Computed values

| Compound | System | Method | Remark | Result |
|---|---|---|---|---|
| Σ3 (110)/(114) [1-10] asymmetric tilt grain boundary in iridium, fcc phase | - | r²SCAN + Landauer transport | this method missed its lab check; may not be converged | specific resistance 0.379 fΩ m²; mean electron reflection probability (incident from the (110) grain) 43.0 %; mean electron reflection probability (incident from the (114) grain) 43.9 %; Landauer conductance per area 1.148 ×10¹⁵ S/m² |
| (21-33) twin interface in hcp Re | - | LAK + Landauer transport | the same calculation in r2SCAN missed its lab check | specific resistance 1.15 fΩ m²; mean electron reflection probability 56.8 %; Landauer conductance per area 0.4941 ×10¹⁵ S/m² |
| asymmetric 48° grain boundary (0 -1 0)/(3 -2 0) in δ-Ni2Si | - | PBEsol + Landauer transport | the same calculation in r2SCAN missed its lab check on pure metals' clean boundaries; may depend on the cell's size; may not be converged | specific resistance 1.65 fΩ m²; mean electron reflection probability (incident from the (0 -1 0) grain) 51.3 %; mean electron reflection probability (incident from the (3 -2 0) grain) 53.1 %; Landauer conductance per area 0.3163 ×10¹⁵ S/m² |
| (22-41)[1-100] STGB in hcp Os | - | PBEsol + Landauer transport | the same calculation in r2SCAN missed its lab check | specific resistance 0.718 fΩ m²; mean electron reflection probability 46.6 %; Landauer conductance per area 0.6494 ×10¹⁵ S/m² |
| Σ51 (117)[1-10] symmetric tilt grain boundary in fluorite CoSi2 | - | PBEsol + Landauer transport | the same calculation in r2SCAN missed its lab check on pure metals' clean boundaries; may depend on the cell's size | specific resistance 1.88 fΩ m²; mean electron reflection probability 60.3 %; Landauer conductance per area 0.3205 ×10¹⁵ S/m² |
| fcc Ir(111) / 4 atomic planes of W2N (fcc metal with ordered N in half of its octahedral holes)(001) / fcc Ir(111) junction | films in order from the bottom, supercell of 15/5/15 surface cells, strained ≤ 2.8% to match, close-packed rows of each film at 4° then 4° to those of the film below, no misorientation between the two leads | LAK + Landauer transport | the same calculation in r2SCAN missed its lab check on sharp joins of pure metals; an idealized interface; a layer is distorted or partly rebuilt | specific resistance 3.22 fΩ m²; mean electron reflection probability 85.9 %; Landauer conductance per area 0.2669 ×10¹⁵ S/m² |
| Cu(111)/Ir(111) interface between fcc Cu and fcc Ir | intermixed interface with ~25% of atoms randomly swapped between its two planes, lowest-energy of 3 small models, bottom crystal first, 13:12 matched surface cells, up to 1.7% strain, close-packed rows mutually rotated by 16° | LAK + Landauer transport | the same calculation in r2SCAN missed its lab check on sharp joins of pure metals; the mixing is imposed, and needn't be stable | specific resistance 0.703 fΩ m²; mean electron reflection probability (incident from the lower Cu) 36.3 %; mean electron reflection probability (incident from the upper Ir) 63.2 %; Landauer conductance per area 0.7078 ×10¹⁵ S/m² |
| hcp Ru(0001) / one sheet of graphene / hcp Ru(0001) junction | bottom-up order, 13:16:13 commensurate surface cells, strain magnitude ≤ 0.5%, twist of 14° then 14° between successive close-packed rows, sheet zigzag rows taken as its close-packed rows | LAK + Landauer transport | the same calculation in r2SCAN missed its lab check on sharp joins of pure metals; an idealized interface; a layer is distorted or partly rebuilt | specific resistance 2.63 fΩ m²; mean electron reflection probability 81.6 %; Landauer conductance per area 0.3103 ×10¹⁵ S/m² |
| the fcc Ir(111) / 4 atomic planes of hcp Ti(0001) / fcc Ir(111) junction | listed from the bottom up, matched at 16:13:16 surface cells, strained by up to 1.8%, each crystal's close-packed rows turned from the last one's by 14° then 14°, the two leads twinned | r²SCAN + Landauer transport | this method missed its lab check on sharp joins of pure metals; an idealized interface | specific resistance 2.48 fΩ m²; mean electron reflection probability 82.5 %; Landauer conductance per area 0.3322 ×10¹⁵ S/m² |
| Σ3 (111)[1-10] symmetric tilt grain boundary in bcc W | - | PBEsol + Landauer transport | the same calculation in r2SCAN missed its lab check | specific resistance 1.41 fΩ m²; mean electron reflection probability 56.7 %; Landauer conductance per area 0.4027 ×10¹⁵ S/m² |
| junction of two C11b-phase MoSi2(110) electrodes with interfacial F at an areal density of 7.1 atoms nm⁻² | from bottom to top, no twist between close-packed directions | LAK + Landauer transport | the same calculation in r2SCAN missed its lab check on sharp joins of pure metals; an idealized interface; sensitive to the cell, as the crystal has few channels; a lower structure may exist | specific resistance 13.8 fΩ m²; mean electron reflection probability 58.9 %; Landauer conductance per area 0.04280 ×10¹⁵ S/m² |
| (112)[1-10] symmetric tilt grain boundary in θ-CuAl2 | - | LAK + Landauer transport | the same calculation in r2SCAN missed its lab check on pure metals' clean boundaries; may include another fault beside the boundary; a lower structure may exist | specific resistance 0.614 fΩ m²; mean electron reflection probability 37.4 %; Landauer conductance per area 0.6095 ×10¹⁵ S/m² |
| hcp Ru(0001) / L12 Al3Lu(111) junction | stack given from the bottom upwards, 13:3 matched surface cells, coherency strain up to 2.3%, azimuthal misorientation 16° between successive crystals' close-packed rows | LAK + Landauer transport | the same calculation in r2SCAN missed its lab check on sharp joins of pure metals; an idealized interface | specific resistance 1.59 fΩ m²; mean electron reflection probability (incident from the lower Ru) 78.7 %; mean electron reflection probability (incident from the upper Al3Lu) 34.5 %; Landauer conductance per area 0.3564 ×10¹⁵ S/m² |
| bcc Mo(110) / Rh2Si-terminated MnP-type RhSi(101) junction | stack given from the bottom upwards, 8:2 matched surface cells, coherency strain up to 2.7%, azimuthal misorientation 4° between successive crystals' close-packed rows | r²SCAN + Landauer transport | this method missed its lab check on sharp joins of pure metals; an idealized interface; sensitive to the cell, as the crystal has few channels | specific resistance 7.27 fΩ m²; mean electron reflection probability (incident from the lower Mo) 92.0 %; mean electron reflection probability (incident from the upper RhSi) 47.8 %; Landauer conductance per area 0.09617 ×10¹⁵ S/m² |
| fcc-Ir(111)/bcc-W(110) (4 ML)/fcc-Ir(111) junction | films in order from the bottom, supercell of 15/14/15 surface cells, strained ≤ 1.8% to match, close-packed rows of each film at 11° then 11° to those of the film below, no misorientation between the two leads | LAK + Landauer transport | the same calculation in r2SCAN missed its lab check on sharp joins of pure metals; an idealized interface | specific resistance 2.24 fΩ m²; mean electron reflection probability 80.5 %; Landauer conductance per area 0.3591 ×10¹⁵ S/m² |
| the bcc Mo(110) / B20 PdAl(001) junction | listed from the bottom up, matched at 20:6 surface cells, strained by up to 0.9%, each crystal's close-packed rows turned from the last one's by 5° | r²SCAN + Landauer transport | this method missed its lab check on sharp joins of pure metals; an idealized interface | specific resistance 3.25 fΩ m²; mean electron reflection probability (incident from the lower Mo) 82.3 %; mean electron reflection probability (incident from the upper PdAl) 48.6 %; Landauer conductance per area 0.2011 ×10¹⁵ S/m² |
| N-terminated rock-salt TiN(111) / CsCl-type RuAl(110) junction | stack given from the bottom upwards, 10:6 matched surface cells, coherency strain up to 1.2%, azimuthal misorientation 19° between successive crystals' close-packed rows | LAK + Landauer transport | the same calculation in r2SCAN missed its lab check on sharp joins of pure metals; an idealized interface | specific resistance 1.63 fΩ m²; mean electron reflection probability (incident from the lower TiN) 68.0 %; mean electron reflection probability (incident from the upper RuAl) 69.0 %; Landauer conductance per area 0.4213 ×10¹⁵ S/m² |
| Σ17 (530)[001] symmetric tilt grain boundary in CsCl-type RhAl | - | LAK + Landauer transport | the same calculation in r2SCAN missed its lab check on pure metals' clean boundaries | specific resistance 3.81 fΩ m²; mean electron reflection probability 61.3 %; Landauer conductance per area 0.1607 ×10¹⁵ S/m² |
| Σ67 (776)[1-10] symmetric tilt grain boundary in bcc Ta | - | PBEsol + Landauer transport | the same calculation in r2SCAN missed its lab check; may depend on the cell's size | specific resistance 0.835 fΩ m²; mean electron reflection probability 59.6 %; Landauer conductance per area 0.7144 ×10¹⁵ S/m² |
| sigma-3 [1-10] tilt boundary joining the (774) plane of one bcc Mo grain to the (558) plane of the other | - | LAK + Landauer transport | the same calculation in r2SCAN missed its lab check | specific resistance 0.873 fΩ m²; mean electron reflection probability 50.2 %; Landauer conductance per area 0.5751 ×10¹⁵ S/m² |
| hcp Ti(0001)–bcc Mo(110) contact | the lowest in energy of 3 small samples, listed from the bottom up, matched at 14:15 surface cells, strained by up to 0.7%, close-packed rows parallel, with about 50% of the atoms exchanged at random between the two interfacial planes | PBEsol + Landauer transport | the same calculation in r2SCAN missed its lab check on sharp joins of pure metals; the mixing is imposed, and needn't be stable; may not be converged; its magnetic state is unsure | specific resistance 2.16 fΩ m²; mean electron reflection probability (incident from the lower Ti) 57.4 %; mean electron reflection probability (incident from the upper Mo) 74.6 %; Landauer conductance per area 0.3049 ×10¹⁵ S/m² |
| the fcc Rh(111) / 12.4 Si atoms per nm² / fcc Rh(111) junction | listed from the bottom up, close-packed rows parallel, the two leads twinned | LAK + Landauer transport | the same calculation in r2SCAN missed its lab check on sharp joins of pure metals; an idealized interface; a lower structure may exist | specific resistance 0.708 fΩ m²; mean electron reflection probability 61.1 %; Landauer conductance per area 0.8625 ×10¹⁵ S/m² |
| the Σ17 (223)[1-10] symmetric tilt grain boundary in CsCl-type NiAl | - | PBEsol + Landauer transport | the same calculation in r2SCAN missed its lab check on pure metals' clean boundaries | specific resistance 0.606 fΩ m²; mean electron reflection probability 39.3 %; Landauer conductance per area 0.6495 ×10¹⁵ S/m² |
| asymmetric 52.2° grain boundary (5 -11 3)/(-5 -9 7) (Σ31) in CsCl-type IrAl | - | r²SCAN + Landauer transport | this method missed its lab check on pure metals' clean boundaries; may depend on the cell's size; a form of nearly equal energy has another resistance; may not be converged | specific resistance 10.1 fΩ m²; mean electron reflection probability (incident from the (5 -11 3) grain) 76.0 %; mean electron reflection probability (incident from the (-5 -9 7) grain) 75.6 %; Landauer conductance per area 0.07522 ×10¹⁵ S/m² |
| W/W2C/W trilayer of bcc W(110) and approximately 10 Å of W2C quenched from the melt | minimum-energy sample out of 3 small ones, bottom layer first, close-packed directions ∥ | LAK + Landauer transport | the same calculation in r2SCAN missed its lab check on sharp joins of pure metals; a learned potential made the glass; the film has reacted with the leads | specific resistance 3.33 fΩ m²; mean electron reflection probability 70.0 %; Landauer conductance per area 0.2103 ×10¹⁵ S/m² |
| fcc Ir(111) / D022 Al3Nb(112) junction | stack given from the bottom upwards, 13:3 matched surface cells, coherency strain up to 2.2%, azimuthal misorientation 21° between successive crystals' close-packed rows | PBEsol + Landauer transport | the same calculation in r2SCAN missed its lab check on sharp joins of pure metals; an idealized interface; sensitive to the cell, as the crystal has few channels | specific resistance 7.81 fΩ m²; mean electron reflection probability (incident from the lower Ir) 96.0 %; mean electron reflection probability (incident from the upper Al3Nb) 25.0 %; Landauer conductance per area 0.07744 ×10¹⁵ S/m² |
| fcc Ir(111)/Ta-terminated NaCl-type TaN(111) (7 atomic layers)/fcc Ir(111) stack | films in order from the bottom, supercell of 4/3/4 surface cells, strained ≤ 0.7% to match, close-packed rows of each film at 30° then 30° to those of the film below, lower and upper leads as twin variants | LAK + Landauer transport | the same calculation in r2SCAN missed its lab check on sharp joins of pure metals; an idealized interface | specific resistance 1.31 fΩ m²; mean electron reflection probability 70.8 %; Landauer conductance per area 0.5414 ×10¹⁵ S/m² |
| Ru(0001)/a-TaN/Ru(0001) sandwich with a roughly 5 Å melt-quenched TaN layer between hcp Ru electrodes | minimum-energy sample out of 3 small ones, bottom layer first, close-packed directions ∥ | r²SCAN + Landauer transport | this method missed its lab check on sharp joins of pure metals; a learned potential made the glass | specific resistance 2.57 fΩ m²; mean electron reflection probability 81.3 %; Landauer conductance per area 0.3160 ×10¹⁵ S/m² |
| hcp Ru(0001) / 7.1 Cl atoms per nm² / fcc Rh(111) junction | bottom-up layer order, up to 0.3% applied strain, close-packed rows parallel | LAK + Landauer transport | the same calculation in r2SCAN missed its lab check on sharp joins of pure metals; an idealized interface | specific resistance 1.24 fΩ m²; mean electron reflection probability (incident from the lower Ru) 67.0 %; mean electron reflection probability (incident from the upper Rh) 74.3 %; Landauer conductance per area 0.5695 ×10¹⁵ S/m² |
| (201) twin boundary of NiSi with the MnP structure | - | PBEsol + Landauer transport | the same calculation in r2SCAN missed its lab check on pure metals' clean boundaries | specific resistance 1.21 fΩ m²; mean electron reflection probability 44.2 %; Landauer conductance per area 0.3667 ×10¹⁵ S/m² |
| bcc Mo(001) / Ni-terminated CsCl-type NiAl(001) junction | stack given from the bottom upwards, 4:5 matched surface cells, coherency strain up to 0.8%, azimuthal misorientation 27° between successive crystals' close-packed rows | LAK + Landauer transport | the same calculation in r2SCAN missed its lab check on sharp joins of pure metals; an idealized interface | specific resistance 2.35 fΩ m²; mean electron reflection probability (incident from the lower Mo) 74.2 %; mean electron reflection probability (incident from the upper NiAl) 69.3 %; Landauer conductance per area 0.3050 ×10¹⁵ S/m² |
| asymmetric 22.6° grain boundary (13 -11 3)/(7 13 -9) (Σ13) in L12 Al3Sc | - | r²SCAN + Landauer transport | this method missed its lab check on pure metals' clean boundaries; a form of nearly equal energy has another resistance | specific resistance 1.52 fΩ m²; mean electron reflection probability (incident from the (13 -11 3) grain) 46.6 %; mean electron reflection probability (incident from the (7 13 -9) grain) 45.5 %; Landauer conductance per area 0.3024 ×10¹⁵ S/m² |